Computed values

When HfGeCl6 [R3] is calculated with r2SCAN, the K$_{0}$ is 10 GPa.
When ScTaO4 [P21/c] is calculated with r2SCAN, the K$_{0}$ is 213 GPa.
We ran r2SCAN on CsHf$_{3}$Bi$_{4}$Sb [P6/mmm, no. 191] and found that its K$_{0}$ is 27 GPa.
When Si2B7P7 [R3m] is calculated with r2SCAN, the K$_{0}$ is 153 GPa.
When CoRuP2 [Pmn21] is calculated with r2SCAN, the K$_{0}$ is 209 GPa.
When K$_{3}$NaTa$_{4}$O$_{12}$ [Im$\bar{3}$m, no. 229] is calculated with r2SCAN, the K$_{0}$ is 210 GPa.
When A15 Mo$_{3}$Ge is calculated with PBEsol, the K$_{0}$ is 258 GPa.
When ZrSnSe$_{3}$ [R$\bar{3}$, no. 148] is calculated with r²SCAN+rVV10, the K$_{0}$ is 57 GPa.